Calculated properties

crystal; case; theory; remark; C_Q(¹⁷O) [MHz]
amorphous InGaZnO4 with a low mass density of 5.53 g cm⁻³; "O atom (bonded to 1 In and 3 Zn; 3.88 Å from the defect) at an O vacancy holding one H (charge -1; as H on metal; the missing O was bonded to 1 Ga and 3 Zn; nearest metals Zn at 2.0 Å, Ga at 2.2 Å, Zn at 2.5 Å, Zn at 2.5 Å and Zn at 2.7 Å)"; LAK on r2SCAN geometries; "such values missed their lab check; a learned potential made the glass; it may ionize in a larger cell; metals trap two of the electrons, and in HSE06 such forms are almost never as stable as charge +1"; -2.60